r2SCAN with HSE06 band edges gives MgCu2 on AlAs(001) (remark: this method failed its lab check) a Schottky barrier Φ$_{n}$ of 0.67 eV and a Schottky barrier Φ$_{p}$ of 1.33 eV.
r2SCAN predicts that substitutional W on the Ni site at the NiSi(100)/Si(111) interface (at a coverage of 1.3 × 10¹⁴ atoms cm⁻²) (remark: an idealized interface; this method failed its lab check) has an electron barrier height of 0.27 eV and a valence-band Schottky barrier of 0.50 eV.
r2SCAN+rVV10 gives the YF$_{3}$ (001)–Rh (001) interface a metal–substrate distance of 2.09 Å.
r2SCAN with HSE06 band edges predicts that Si (111) contacted by MgAg (remark: this method failed its lab check) has a Schottky barrier Φ$_{n}$ of 0.54 eV and a Schottky barrier Φ$_{p}$ of 0.58 eV.